| crystal | case | functional | remark | ΔE_B(C 1s) relative to C bound to one Si and 3 H in gaseous (CH3)3SiN(CH3)2 [eV] |
|---|---|---|---|---|
| AlN(0001), with three F for every four top Al atoms | C atom (bonded to 3 H and Si; one of 2 alike) of intact adsorbed SiMe3(NMe2), coverage 1.00 per nm² | HSE06 ΔSCF on r2SCAN+rVV10 geometries | not checked against measurements; the slab has an unscreened polarization field; a bond of the surface opens | 0.03 |